First-principles data

monoclinic C₉H₈O (P2₁/c)
functional: r2SCAN+rVV10 shifted to the HSE06 gap
calculated E_onset − E_g: 0.09 eV
E_onset (direct absorption, α = 10/μm): 3.61 eV
direct optical absorption coefficient α at λ = 589 nm: 0.00 per μm
theoretical maximum power conversion efficiency of a 0.5 μm thick solar cell from direct absorption: 1.0 %

cubic ZrFe₄Rh (F4̄3m)
functional: r²SCAN
shortest Fe–Fe bond length: 2.43 Å
Fe–Rh nearest-neighbor distance: 2.86 Å
Zr–Fe nearest-neighbor distance: 2.86 Å

monoclinic La₂Ir₂Si₂C (C2/m)
functional: r²SCAN
imaginary part of the interband dielectric function at 0.5 eV: 21
imaginary part of the interband dielectric function at 0.75 eV: 17
imaginary part of the interband dielectric function at 1 eV: 26
imaginary part of the interband dielectric function at 1.25 eV: 22
imaginary part of the interband dielectric function at 1.5 eV: 18
imaginary part of the interband dielectric function at 2 eV: 16

Co3Ni12Ga (P4/mmm)
functional: r²SCAN
Co–Ni nearest-neighbor distance: 2.46 Å
shortest Ni–Ni bond length: 2.46 Å
Ni–Ga nearest-neighbor distance: 2.47 Å

TiNbMoCo (F-43m)
functional: r²SCAN
per-atom electron population of the occupied Ti(3d) states: 2.8
centroid of the occupied Ti 3d PDOS (E_F = 0): -1.95 eV
per-atom electron population of the occupied Nb(4d) states: 4.3
centroid of the occupied Nb 4d PDOS (E_F = 0): -2.53 eV
per-atom electron population of the occupied Mo(4d) states: 5.5
centroid of the occupied Mo 4d PDOS (E_F = 0): -2.07 eV

rhombohedral EuNp₄N₅ (R3̄m)
functional: r²SCAN
Np–N nearest-neighbor distance: 2.39 Å
Eu–N nearest-neighbor distance: 2.62 Å

C10H24ClGaN2O2 (P-1)
functional: r2SCAN+rVV10
effective mass of electrons at an angle of 15° to [11̄0]: 1.5 mₑ
effective mass of electrons at an angle of 29° to [110]: 2.2 mₑ
effective mass of electrons at an angle of 11° to [111]: 2.5 mₑ

SrAg3Ga (I4mm)
functional: r²SCAN
reflectance (λ = 450 nm): 73 %
reflectance (λ = 550 nm): 72 %
reflectance (λ = 633 nm): 73 %
reflectance (λ = 650 nm): 72 %

monoclinic Mo₃SCl₇ (Cm)
functional: r2SCAN+U+rVV10
energy above the ground-state hull: 16 meV/atom
D_calc: 3.63 g/cm³

K3GaSe3 (C2/m)
functional: r2SCAN+rVV10
volume: 31.5 Å3/atom

trigonal K₃TlMn₂Cl₉ (P3̄m1)
functional: r2SCAN+U+rVV10
net spin moment: 0.00 Bohr magnetons per atom

hexagonal Y₂Rh₃Ge (P6₃/mmc)
functional: r²SCAN
volume-normalised absorption cross-section of a small spherical particle in water over 400–700 nm: 13 μm²/μm³
volume-normalised absorption cross-section of a small spherical particle in water over 700–1350 nm: 4.5 μm²/μm³

orthorhombic GdFeB₄ (Pbam)
functional: r²SCAN
net spin moment: 0.91 Bohr magnetons per atom

tetragonal Y₄CoPd₃ (P4/mmm)
functional: r2SCAN with spin–orbit coupling
m_L(Co) with spins along the c direction: 0.055 μB
m_L(Co) with spins along the a direction: 0.059 μB

hexagonal Nb₄GeC₂S (P6̄m2)
functional: r²SCAN
colour parameter L*: 79
colour parameter a*: 0.00
b* coordinate in CIELAB colour space: 7
C*_ab: 7

orthorhombic La₃Pt₄P₄ (Immm)
functional: r²SCAN
per-atom electron population of the occupied P(3p) states: 3.6
centroid of the occupied P 3p PDOS (E_F = 0): -4.51 eV